Calculated properties

When CdHgZn4Se6 [P3m1] is calculated with r²SCAN, the cell volume per atom is 24.9 Å3/atom.